First-principles data

Within DFT (r2SCAN), the recoil ejection of SiBr from the surface of clean Si(100)-p(2×2) buckled-dimer surface after addition of 1.7 Br atoms per nm² (SiBr group with 3 Si–Si bonds to the solid and its Si at 2.08 Å below the outermost atom, launched as a whole along the outward normal, 1.18 nm² surface cell, T = 0 K) is found to have a mean d_Si-Si to the surface prior to the kick of 2.37 Å, an initial Si-Br bond length within the group of 2.24 Å and a group Bader charge q_Bader before recoil of -0.01 e.